## Si in Fd3̄m, no. 227, PKA on the Si sublattice, bonded to 4 Si, 144-atom cell at 0 K, kicked along [-0.46 -1 -0.53], 60° from pointing at a bonded neighbour, on a line that passes 0.8 Å from the Si atom 4.4 Å ahead, one trajectory after a recoil of 13.1 eV
r2SCAN molecular dynamics results
potential energy over the perfect crystal's (at 3.57 fs): 0.63 eV
potential energy over the perfect crystal's (at 4.79 fs): 1.02 eV
potential energy over the perfect crystal's (at 7.28 fs): 1.92 eV
potential energy over the perfect crystal's (at 11.22 fs): 3.11 eV
potential energy over the perfect crystal's (at 16.85 fs): 4.08 eV
potential energy over the perfect crystal's (at 24.45 fs): 5.61 eV